Simulation summary

When isolated Ta atom on defective free-standing ML 1H-WSe$_{2}$ (one V_Se, upper Se sublayer) is calculated with rev-vdW-DF2 on r2SCAN+rVV10 geometries (remark: the same calculation in r2SCAN+rVV10 missed its lab check), the E$_{ads}$ at the most favorable site, referenced to the isolated atom, positive for binding is 6.06 eV, the energy of the transition state for crossing the sheet, with the free atom as zero is -1.38 eV, the energy relative to an adatom on the pristine sheet at its deepest site is -4.24 eV and the relative energy of the pass-through transition state (zero: adatom on pristine sheet) is 0.44 eV.
We ran r2SCAN+rVV10 on single Ru adatom on suspended monolayer 1H (trigonal prismatic) MoS$_{2}$ with one Mo site occupied by Nb (remark: this method missed its lab check) and found that its E$_{ads}$ at the most favorable site, referenced to the isolated atom, positive for binding is 3.90 eV, its energy of the transition state for crossing the sheet, with the free atom as zero is -0.54 eV, its most favourable site energy per Ru atom relative to bulk Ru is 2.77 eV, its energy at the through-sheet saddle point with respect to bulk ruthenium is 6.13 eV, its energy relative to an adatom on the pristine sheet at its deepest site is -1.05 eV and its relative energy of the pass-through transition state (zero: adatom on pristine sheet) is 2.31 eV.
We ran r2SCAN+rVV10 on Au adatom on free-standing 1H-MoSe$_{2}$ monolayer with a Mo monovacancy (remark: this method missed its lab check) and found that its E$_{ads}$ at the most favorable site, referenced to the isolated atom, positive for binding is 4.33 eV, its energy of the transition state for crossing the sheet, with the free atom as zero is -4.32 eV, its most favourable site energy per Au atom relative to bulk Au is -0.51 eV, its energy at the through-sheet saddle point with respect to bulk gold is -0.50 eV, its energy relative to an adatom on the pristine sheet at its deepest site is -3.29 eV and its relative energy of the pass-through transition state (zero: adatom on pristine sheet) is -3.28 eV.
We ran RPBE on r2SCAN+rVV10 geometries on one Na atom on free-standing pristine monolayer 1T-TiS2 (remark: the same calculation in r2SCAN+rVV10 missed its lab check) and found that its E$_{ads}$ at the most favorable site, referenced to the isolated atom, positive for binding is 2.59 eV and its energy of the transition state for crossing the sheet, with the free atom as zero is 1.56 eV.
When one Ru atom on suspended graphene with a H-saturated double vacancy, each of its 4 edge atoms bearing one H is calculated with HSE06+rVV10 on r2SCAN+rVV10 geometries (remark: the same calculation in r2SCAN+rVV10 missed its lab check; a lower state that displaces an atom of the sheet isn't counted), the E$_{ads}$ at the most favorable site, referenced to the isolated atom, positive for binding is 2.89 eV and the energy relative to an adatom on the pristine sheet at its deepest site is -1.53 eV.
When one Li atom on free-standing monolayer h-BN with a six-atom hole (one ring) is calculated with RPBE on r2SCAN+rVV10 geometries (remark: the same calculation in r2SCAN+rVV10 missed its lab check), the E$_{ads}$ at the most favorable site, referenced to the isolated atom, positive for binding is 3.29 eV and the energy relative to an adatom on the pristine sheet at its deepest site is -3.35 eV.
We ran r2SCAN meta-GGA on the Ti–Ti solute pair (both atoms on Ru lattice sites) in Ru (P6$_{3}$/mmc, No. 194) (separated by 3.76 Å, their lattice sites by 3.79 Å, 4 host atoms adjacent to both, 96-site supercell) (remark: this method missed its lab check on indium's pairs in Cu and Ag) and found that its binding energy E$_{b}$ (positive values indicate an attractive interaction) is -0.043 eV.
When the Mg-F pair (Mg on Cu's site and F on Cu's site) in Cu (Fm-3m) (108-site supercell) is calculated with RPBE on rescaled r2SCAN geometries (remark: the same calculation in r2SCAN missed its lab check on indium's pairs in Cu and Ag), the E$_{bind}$ for the most energetically favourable geometry found (positive if bound) is 0.714 eV.
When one Na atom on free-standing monolayer 1T-PtSe2 with two Se vacancies, one in each face and as close as they can be is calculated with RPBE on r2SCAN+rVV10 geometries (remark: the same calculation in r2SCAN+rVV10 missed its lab check), the E$_{ads}$ at the most favorable site, referenced to the isolated atom, positive for binding is 2.18 eV, the energy of the transition state for crossing the sheet, with the free atom as zero is -0.46 eV, the energy relative to an adatom on the pristine sheet at its deepest site is -0.96 eV and the relative energy of the pass-through transition state (zero: adatom on pristine sheet) is 0.76 eV.
We ran PBEsol on rescaled r2SCAN geometries on the Al-O pair (Al on Mo's site and interstitial O) in Mo (Im-3m) (108-site supercell, 2.57 Å apart, sharing 2 host neighbours, O beside 5 Mo) (remark: not checked against measurements; the interaction reaches far, so further shells and periodic images may matter) and found that its binding energy E$_{b}$ (positive values indicate an attractive interaction) is 0.274 eV.
When one Pd atom on free-standing monolayer 1H-WSe2 with O in place of one Se of the upper face is calculated with HSE06+rVV10 on r2SCAN+rVV10 geometries (remark: the same calculation in r2SCAN+rVV10 missed its lab check), the E$_{ads}$ at the most favorable site, referenced to the isolated atom, positive for binding is 1.88 eV, the energy of the transition state for crossing the sheet, with the free atom as zero is 1.77 eV, the energy relative to an adatom on the pristine sheet at its deepest site is 0.01 eV and the relative energy of the pass-through transition state (zero: adatom on pristine sheet) is 3.66 eV.
We ran HSE06+rVV10 on r2SCAN+rVV10 geometries on one Nb atom on free-standing monolayer 1H-MoS2 with one Mo vacancy (remark: the same calculation in r2SCAN+rVV10 missed its lab check) and found that its E$_{ads}$ at the most favorable site, referenced to the isolated atom, positive for binding is 15.58 eV and its energy relative to an adatom on the pristine sheet at its deepest site is -12.89 eV.
When one silver atom on an unsupported, defect-free monolayer of 1H-MoS$_{2}$ is calculated with RPBE on r2SCAN+rVV10 geometries (remark: the same calculation in r2SCAN+rVV10 missed its lab check), the E$_{ads}$ at the most favorable site, referenced to the isolated atom, positive for binding is 0.16 eV and the energy of the transition state for crossing the sheet, with the free atom as zero is 6.85 eV.
We ran r2SCAN meta-GGA on the F–F complex, with each F sitting off-centre in its own Al vacancy, in Al (Fm$\bar{3}$m, No. 225) (108-site supercell, 2.27 Å apart, on lattice sites 3.99 Å apart, sharing 2 host neighbours, each F beside 3 Al) (remark: this method missed its lab check on indium's pairs in Cu and Ag; may include binding to the vacancy beside F; the interaction reaches far, so further shells and periodic images may matter) and found that its binding energy E$_{b}$ (positive values indicate an attractive interaction) is 0.428 eV.
We ran RPBE on r2SCAN+rVV10 geometries on one Sr atom on free-standing pristine monolayer GaS (remark: the same calculation in r2SCAN+rVV10 missed its lab check) and found that its E$_{ads}$ at the most favorable site, referenced to the isolated atom, positive for binding is 1.03 eV and its energy of the transition state for crossing the sheet, with the free atom as zero is 2.69 eV.
When single Ti atom on freestanding InSe monolayer with one Se vacancy in the top Se layer is calculated with rev-vdW-DF2 on r2SCAN+rVV10 geometries (remark: the same calculation in r2SCAN+rVV10 missed its lab check; a lower state that displaces an atom of the sheet isn't counted), the E$_{ads}$ at the most favorable site, referenced to the isolated atom, positive for binding is 4.68 eV and the energy relative to an adatom on the pristine sheet at its deepest site is -2.60 eV.
We ran rev-vdW-DF2 on r2SCAN+rVV10 geometries on isolated Li atom on defective free-standing ML 1H-WSe$_{2}$ (one V_Se, upper Se sublayer) (remark: the same calculation in r2SCAN+rVV10 missed its lab check) and found that its E$_{ads}$ at the most favorable site, referenced to the isolated atom, positive for binding is 2.15 eV and its energy relative to an adatom on the pristine sheet at its deepest site is -1.12 eV.
When one Al atom on free-standing single-layer h-BN with one missing B atom, under 2% biaxial tensile strain is calculated with HSE06+rVV10 on r2SCAN+rVV10 geometries (remark: the same calculation in r2SCAN+rVV10 missed its lab check), the E$_{ads}$ at the most favorable site, referenced to the isolated atom, positive for binding is 11.75 eV and the energy relative to an adatom on the pristine sheet at its deepest site is -11.41 eV.
We ran rev-vdW-DF2 on r2SCAN+rVV10 geometries on single Ni atom on freestanding graphene containing a C monovacancy at 2% biaxial tension (remark: the same calculation in r2SCAN+rVV10 missed its lab check) and found that its E$_{ads}$ at the most favorable site, referenced to the isolated atom, positive for binding is 7.28 eV, its energy of the transition state for crossing the sheet, with the free atom as zero is -5.75 eV, its energy relative to an adatom on the pristine sheet at its deepest site is -5.56 eV and its relative energy of the pass-through transition state (zero: adatom on pristine sheet) is -4.03 eV.
When one K atom on suspended graphene with a H-saturated double vacancy, each of its 4 edge atoms bearing one H is calculated with rev-vdW-DF2 on r2SCAN+rVV10 geometries (remark: the same calculation in r2SCAN+rVV10 missed its lab check), the E$_{ads}$ at the most favorable site, referenced to the isolated atom, positive for binding is 1.36 eV, the energy of the transition state for crossing the sheet, with the free atom as zero is 2.97 eV, the energy relative to an adatom on the pristine sheet at its deepest site is -0.11 eV and the relative energy of the pass-through transition state (zero: adatom on pristine sheet) is 4.21 eV.
When single Ta atom on freestanding GaS monolayer with one S vacancy in the top S layer is calculated with HSE06+rVV10 on r2SCAN+rVV10 geometries (remark: the same calculation in r2SCAN+rVV10 missed its lab check), the E$_{ads}$ at the most favorable site, referenced to the isolated atom, positive for binding is 6.36 eV and the energy relative to an adatom on the pristine sheet at its deepest site is -3.61 eV.
We ran rev-vdW-DF2 on r2SCAN+rVV10 geometries on one calcium atom on an unsupported, defect-free monolayer of 1H-MoTe$_{2}$ (remark: the same calculation in r2SCAN+rVV10 missed its lab check) and found that its E$_{ads}$ at the most favorable site, referenced to the isolated atom, positive for binding is 0.95 eV and its energy of the transition state for crossing the sheet, with the free atom as zero is 1.04 eV.
When one K atom on free-standing monolayer 1H-MoSe2 with one Mo vacancy is calculated with rev-vdW-DF2 on r2SCAN+rVV10 geometries (remark: the same calculation in r2SCAN+rVV10 missed its lab check), the E$_{ads}$ at the most favorable site, referenced to the isolated atom, positive for binding is 2.67 eV, the energy of the transition state for crossing the sheet, with the free atom as zero is -0.32 eV, the energy relative to an adatom on the pristine sheet at its deepest site is -1.40 eV and the relative energy of the pass-through transition state (zero: adatom on pristine sheet) is 0.95 eV.
When one Li atom on free-standing graphene with a trivacancy is calculated with HSE06+rVV10 on r2SCAN+rVV10 geometries (remark: the same calculation in r2SCAN+rVV10 missed its lab check), the E$_{ads}$ at the most favorable site, referenced to the isolated atom, positive for binding is 3.29 eV, the energy of the transition state for crossing the sheet, with the free atom as zero is -2.96 eV, the energy relative to an adatom on the pristine sheet at its deepest site is -1.97 eV and the relative energy of the pass-through transition state (zero: adatom on pristine sheet) is -1.63 eV.